With r²SCAN+rVV10 on r²SCAN geometries, we obtain for the recoil ejection of Cu from the surface of initially clean Cu(111) with 4.6 O atoms added per nm² (outward kick perpendicular to the surface on the Cu atom (9 Cu-Cu plus 1 Cu-O surface bonds, 1.10 Å below the top atom), 0.66 nm² supercell at 0 K) (remark: the same calculation in r2SCAN missed its lab check on differences between elements' cohesive energies) a frozen-atom removal energy (to take neutral Cu far away with every atom frozen) of 5.46 eV.
Calculations on the recoil ejection of HfCl from the surface of hydroxylated monoclinic HfO2(001), with 7.6 bridging OH per nm², then modified (OH replaced by Cl: 1.9 per nm²) (kick along the outward normal to the group HfCl as a whole, which has 5 Hf-O bonds to the surface and whose Hf lies 2.25 Å below the highest atom, 1.06 nm² cell at 0 K) with r²SCAN+rVV10 on r²SCAN geometries (remark: not checked against measurements) yield a frozen-atom removal energy (to take neutral HfCl far away with every atom frozen) of 21.01 eV.
With PBEsol on r²SCAN geometries, we obtain for the recoil ejection of MoF from the surface of F-doped ML MoS$_{2}$, 1.4 nm⁻² of F on S sites (whole-group outward normal kick of MoF (shared ligands counted), surface bonds 5 Mo-S + 2 F-Mo, Mo depth 1.58 Å below the highest atom, 1.40 nm² cell at 0 K) (remark: not checked against measurements) a frozen-atom removal energy (to take neutral MoF far away with every atom frozen) of 13.08 eV.